## a Si dangling bond (backed by three N) with As in place of the Si near the interface of Si3N4 on the polar faces of Al0.25Ga0.75N, 1.0 Å into the amorphous Si3N4 from interface 2, the N face, (000-1), of Al0.25Ga0.75N against Si3N4
r2SCAN results
remark: one site in one model; one charge is only metastable; the glass itself may hold the carrier; includes a wider rearrangement of the stack; the same calculation in HSE06 missed its lab check
(+1/0) charge transition level above the VBM of Al0.25Ga0.75N: 0.13 eV
(-1/-2) charge transition level above the VBM of Al0.25Ga0.75N: 3.10 eV